Formula & Symmetry & Case & Theory & Remark & Result \\
\hline
(NH$_{2}$ + H)/Si(100)-(2×1) at one pair per dimer with all NH$_{2}$ along the same edge of the row & - & reaction N-H* + ZrCl4 → N-ZrCl3* + HCl (first ligand exchange), simulation cell of area 1.18 nm² & RPBE//r²SCAN+rVV10 & r2SCAN+rVV10 missed its lab check on barriers; a higher saddle may lie on the way & intrinsic activation energy (adsorbed state to transition state) 0.72 eV; transition-state energy relative to the separated reactants 0.47 eV; reverse barrier (from an intermediate) 0.46 eV; effective activation barrier E$_{eff}$ (maximum height of any state above any preceding state, desorption included) 0.95 eV \\
L12 LuPt3 & Pm-3m & r2SCAN structure & PBEsol & - & ρ₀λ product (constant mean free path approximation) 10.5 ×10⁻¹⁶ Ω m² \\
substitutional N at the O site in amorphous In$_{2}$O$_{3}$ & - & mean over 6 sites with 4 In around the replaced O & HSE06 & a learned potential made the glass; not checked against measurements, and a related check on crystals missed; the sites that gave a value needn't be typical & ΔE$_{rxn}$ of O vacancy filling (½N$_{2}$ reference, charge 0 → -1, E$_{F}$ = E$_{C}$, negative when favored) 0.96 eV; ΔE$_{rxn}$ of O vacancy filling (½N$_{2}$ reference, charge +2 → -1, E$_{F}$ = E$_{C}$, negative when favored) 2.07 eV \\
Al(111)/Pca2_1-ZrO$_{2}$(111)/Al(111) junction in short circuit & - & single-domain film of 6 cation layers, sharp interfaces, fcc Al electrodes strained to the film lattice, P relative to cubic fluorite & r²SCAN+rVV10 & not checked against measurements & out-of-plane E-field in the film (negative if depolarizing) 0.8 MV/cm \\
hydroxylated wurtzite ZnO(0001), with 5.6 bridging OH per nm² & - & C atom (in C6H18HfN3; bonded to 3 H and N; one of 6 alike) of the adsorbed product of the step O-H* + Hf(NMe2)4 → O-Hf(NMe2)3* + HNMe2, coverage 0.92 per nm² & r²SCAN+rVV10 & the slab has an unscreened polarization field; the product may have lower forms & C-H bond length (min) 1.09 Å; distance from C to its farthest bonded H neighbor 1.10 Å; C-N bond distance 1.45 Å; height z (z = 0 at the top heavy atom of the adsorbate-free surface) 4.1 Å \\
elementary step *SiH$_{2}$N(C(CH$_{3}$)(NCH$_{3}$))(CH$_{3}$) → *SiHN(C(CH$_{3}$)(NCH$_{3}$))(CH$_{3}$) + *H over IrSi(011) (Si-terminated, cell with b < a < c) & - & - & rev-vdW-DF2 & this method missed its lab check; the saddle has no imaginary mode on a rigid slab; the barrier may be too low, as DFT didn't follow the whole path & reaction barrier measured from the adsorbed reactant 0.31 eV \\
Al$_{5}$W & P6$_{3}$22, hexagonal & - & r²SCAN+rVV10//rev-vdW-DF2 & not checked against measurements & Δ$_{f}$G at T = 200 °C within the harmonic approximation -0.149 eV per atom; Δ$_{f}$G at T = 300 °C within the harmonic approximation -0.145 eV per atom; Δ$_{f}$G at T = 400 °C within the harmonic approximation -0.140 eV per atom \\
amorphous In-Ga-Zn-O (In:Ga:Zn = 1:3:6) & - & Zn atom (bonded to 4 O at 1.92 to 2.11 Å), sample 1, generated by quenching, no defect introduced & r2SCAN & such values missed their lab check; a learned potential made the glass & ⁶⁷Zn C_Q 22.3 MHz; quadrupolar asymmetry parameter η$_{Q}$ 0.81 \\